First-principles data

* zincblende AlN: rSCAN calculated band gap 3.96 eV [experimental value: band gap = 5.34 eV (zinc blende, indirect)]
* Al4HfZrC5 (R3m), neutral Al vacancy (site 4 of 4), 33-atom cell: r²SCAN (remark: doubtful) density of states within about 0.4 eV of the Fermi level 0.278 states/eV per atom
* InGaAlP3 (Imm2, No. 44): PBEsol formation energy -0.38 eV/atom
* ordered PbTe0.5S0.5 (R-3m, No. 166), (11-20) surface plane, 8.7 Å film: r²SCAN (remark: doubtful: it includes the strain energy of another functional's geometry) surface energy 0.29 J/m2
* zincblende Si0.5Ge0.5, (110) surface plane, 7.9 Å film, hydrogen-capped: WC ionization potential 4.59 eV
* MnPtAs (F-43m, No. 216): PBE density of states within about 0.2 eV of the Fermi level 0.267 states/eV per atom, mean Fermi velocity 6.367 10⁵ m/s, spin polarisation near the Fermi level 89.55 %, largest spin moment on one atom 3.749 μB
* LaLuO3 (P3m1, No. 156), (11-20) surface plane, 3.8 Å film: PBE ionization potential 4.57 eV
* ordered Ge0.5Si0.5C (P3m1, No. 156), neutral H interstitial defect (H_{i}), 36-atom cell, from the pure elements: PBE (remark: doubtful: it includes the strain energy of another functional's geometry) formation energy 3.35 eV